First-principles data

interstitial H near the interface of SiO2 on the polar faces of 4H-SiC (model 3), 1.2 Å into the amorphous SiO2 from interface 1, the Si face, (0001), of 4H-SiC against SiO2, bonded to 1 C at charge +1, bonded to 1 Si at charge -1
functional: HSE
remark: one site in one model; this method missed its lab check
+1/0 trap level above the valence band edge of 4H-SiC: 1.76 eV
(+1/0) level below E<sub>C</sub> of 4H-SiC: 1.37 eV
(+1/0) charge transition level above the VBM of amorphous SiO<sub>2</sub>: 4.32 eV
E<sub>CBM</sub>(a-SiO<sub>2</sub>) − ε(+1/0): 3.15 eV
0/-1 trap level above the valence band edge of 4H-SiC: 2.72 eV
(0/-1) level below E<sub>C</sub> of 4H-SiC: 0.41 eV

clean Si(001)-(2×1) surface, band of the Si-H stretch of SiH3 bonded to C (the higher in wavenumber of 2 such; one mode per cell) at the reacting site after the step SiH4(g) → SiH3* + H* (at the two atoms of one dimer (bare Si and bare C)), 2.4 nm² surface cell
functional: rev-vdW-DF2
remark: another conformer than in r2SCAN+rVV10; the product may have lower forms
harmonic vibrational wavenumber ν̃: 2145 cm-1

antipolar orthorhombic (Pbca) Hf<sub>0.5</sub>Zr<sub>0.5</sub>O<sub>2</sub> with Si on 3.12% of cation sites and uncompensated O vacancies on 3.12% of O sites, 0 GPa, Zr<sub>16</sub>Hf<sub>15</sub>SiO<sub>62</sub> quasirandom supercell, single configuration
functional: GGA-PBEsol
remark: not checked against measurements; an electronic state is unsure
energy relative to the polar orthorhombic Pca2_1 phase: -0.2 meV per formula unit

the reaction IrCl(CO)3* → IrCl(CO)2* + CO* on Ir(111) precovered with 15.5 Zn per nm², 1.03 nm² cell
functional: RPBE//rev-vdW-DF2
remark: the barrier may be too high, as the path starts above the reactants' lowest state; the path may rise further; only an estimate, as no saddle converged; further bonds break past the saddle
E<sub>a</sub>,app (from the gas-phase reactant): 0.73 eV

cubic In<sub>2</sub>O<sub>3</sub>, substitutional Au impurity at the In site, In site type: 6 × O at mean 2.19 Å, spin polarization 1 μB at q = +1 and 0 μB at q = 0, metastable minimum used for q = +1
functional: r²SCAN
remark: one charge is never the lowest (negative U)
configuration coordinate displacement ΔQ for the +1/0 transition: 2.53 amu^½ Å
largest single-atom relaxation between charge states +1 and 0: 0.24 Å

H-covered cubic TaN(100) at a coverage of 10.4 H atoms/nm², starting from the clean surface, 0.77 nm² supercell
functional: r2SCAN+rVV10
remark: a rebuilt layer, which a real surface needn't reach; the slab may be too thin; the starting surface has a lower form
φ: 3.78 eV
ΔΦ relative to the unmodified surface: 0.65 eV

clean GaN(10-10) surface, Co atom (bonded to 7 C, and to Ga of the surface) of intact adsorbed CoCp(CO)2, adsorbate coverage of 1.01 per nm²
functional: HSE06 ΔSCF on r2SCAN+rVV10 geometries
remark: its lab check passed, but had no case like this; its calibration, in a metal, may not carry over; less sure for a transition metal in a compound
E<sub>B</sub>(Co 2p3/2) (adsorbate-free surface E<sub>vac</sub> = 0, calibrated to one experimental line): 785.65 eV

hydrolytic cleavage in water of the silicon–chlorine bond on a halogen-etched silicon surface modeled as a Si(SiH<sub>3</sub>)<sub>3</sub>–Cl cluster, no further explicit solvent waters, etchant at 1 M, direct pathway, no adduct
functional: LC-ωPBE-D3(BJ)/SMD//B3LYP-D4
remark: this method missed its lab check
reactant-complex free energy at 25 °C, referenced to the free reactants: 17.0 kJ/mol
Gibbs energy of activation Δ‡G at 25 °C referenced to the separated reactants (Si–O bond making, Si–Cl bond breaking, hydrogen transfer): 113.4 kJ/mol
Gibbs energy ΔG of the post-reactive complex relative to the reactants at infinite separation (25 °C): 35.3 kJ/mol